{"compound": "iridium platinum oxide IrPtO4", "space_group": "P-42_1m, #113", "method": "PBEsol", "remark": "doubtful: it includes the strain energy of another functional's geometry", "heat of formation [eV/atom]": -0.71}
{"compound": "zinc-blende Si0.5Ge0.5", "system": "(110) face, 9.8 Å layer with hydrogen surface passivation", "method": "PBE", "remark": "doubtful: it includes the strain energy of another functional's geometry", "E_surf with the bulk solid and H2 molecules as reference states [J m⁻²]": 0.240}
{"compound": "ordered PdCd0.5Hg1.5Al", "space_group": "Pm, #6", "method": "PBE", "density of states within about 0.4 eV of the Fermi energy [states/eV per atom]": 0.336}
{"compound": "ordered MgSe0.4Te0.6", "space_group": "C2/m, #12", "system": "Mn_Mg (site 3 of 3), 1 in every 15 substituted", "method": "HSE06", "calculated maximum gap around the Fermi energy [eV]": 1.096, "calculated HOMO-LUMO energy gap ΔEHL [eV]": 1.096, "net μ_spin per cell [μ_B]": 5, "largest on-site spin moment [μ_B]": 4.493}
{"compound": "tellurium-I", "system": "(0001) face, 9.9 Å thick film", "method": "WC", "remark": "doubtful: it includes the strain energy of another functional's geometry", "surface energy σ [J m⁻²]": 0.48}
{"compound": "Ti2Ba2S5O", "space_group": "I4/mmm, #139", "method": "PBEsol", "shear sound speed (polycrystalline) [km s⁻¹]": 3.281, "θD from elastic constants [K]": 400.5}
{"compound": "tantalum niobium nitride TaNb2N3", "space_group": "P-62m, #189", "method": "r2SCAN", "volume per atom [A^3/atom]": 10.9}
{"compound": "palladium platinum telluride PdPtTe2", "space_group": "P-3m1, #164", "system": "(11-20) face, 10.5 Å thick film", "method": "PBE", "vacuum work function [eV]": 4.58}
{"compound": "zirconium diselenide", "space_group": "Pca2_1, #29", "observed": "ZrSe2 (P-3m1): band gap 1.2 eV", "method": "GFN1-xTB (tight binding)", "calculated maximum gap around the Fermi energy [eV]": 0.434, "calculated HOMO-LUMO energy gap ΔEHL [eV]": 0.434}
{"compound": "HgCs2TeS", "space_group": "Pmc2_1, #26", "method": "PET-MAD-S 1.6 (machine-learned potential)", "incompressibility [GPa]": 13}
{"compound": "ordered Ga0.5Al0.5As0.75Sb0.25", "space_group": "Pmm2, #25", "method": "GFN1-xTB (tight binding)", "volume per atom [A^3/atom]": 23.8}
{"compound": "antimony sulfide", "system": "I_S (6-fold site) in a sheet, -0.5% in-plane biaxial strain, 8.33% I doping", "method": "PBEsol", "remark": "doubtful", "net μ_spin per cell [μ_B]": 0.323, "largest on-site spin moment [μ_B]": 0.023}
{"compound": "Au-Cu-Sn compound AuCu2Sn", "space_group": "Ama2, #40", "method": "PBE+rVV10L", "remark": "doubtful: it includes the strain energy of another functional's geometry", "heat of formation [eV/atom]": -0.02}
{"compound": "sudburyite (palladium antimonide)", "system": "(11-20) face, 12.3 Å thick film", "method": "PBE", "vacuum work function [eV]": 4.60}
{"compound": "ordered MoS1.5Se0.5", "space_group": "Cm, #8", "system": "two-dimensional (2D) nanosheet, 1-layer slab", "method": "rev-vdW-DF2", "heat of formation [eV/atom]": -0.88}
{"compound": "PbSO3", "space_group": "P21/m", "system": "(010) surface, 5.3 Å film", "method": "PBEsol", "surface energy σ [J m⁻²]": 0.30}
{"compound": "Ge3Si3N8", "space_group": "P-6", "system": "neutral N vacancy (next to 2 Ge and 1 Si), 28-atom cell", "method": "PBE", "calculated maximum gap around the Fermi energy [eV]": 0.861, "calculated HOMO-LUMO energy gap ΔEHL [eV]": 0.000}
{"compound": "hafnium cobalt nickel silicide HfCoNiSi2", "space_group": "I-4m2, #119", "method": "MACE-MPA-0 (machine-learned potential)", "lowest optical phonon frequency at Γ (imaginary shown as negative) [cm-1]": 105.4}
{"compound": "BN", "space_group": "P-6m2", "system": "sheet, 5 layers", "observed": "BN (cubic, F-43m): electron affinity -0.3 eV", "method": "r2SCAN", "electron affinity [eV]": 1.07}
{"compound": "magnesium scandium gallium oxide MgScGaO4", "space_group": "R3m, #160", "system": "neutral Vac_O (next to 1 Ga and 3 Sc), supercell size: 28 atoms, reference: pure elements", "method": "SevenNet-0 (machine-learned potential)", "formation energy E_f [eV]": 5.21}
{"compound": "tantalum titanium silicide TaTiSi2", "system": "thin (010)-oriented layer, thickness t ≈ 10 Å (ordered-cell indices), Nb substitution at the outermost Ta sites", "method": "HSE06", "calculated VBM–CBM gap [eV]": 0.00}
{"compound": "hafnium tantalum selenide HfTaSe4", "space_group": "C2/m, #12", "system": "two-dimensional (2D) nanosheet, 3L", "method": "PBE+D3(BJ)", "cleaving energy [J m⁻²]": 0.56}
{"compound": "barium copper cobalt arsenide BaCuCoAs2", "space_group": "I-4m2, #119", "system": "(100) face, 8.3 Å thick film", "method": "PW91", "density of states within about 0.2 eV of the Fermi energy [states/eV per atom]": 0.695, "spin polarisation near the Fermi level [%]": -13.20, "largest on-site spin moment [μ_B]": 1.263}
{"compound": "ordered W0.5Mo0.5O3", "space_group": "Cmcm, #63", "system": "Ta_W, 1 in every 4 substituted", "method": "PBE", "remark": "doubtful: it includes the strain energy of another functional's geometry", "substitution energy E_sub [eV]": -0.60}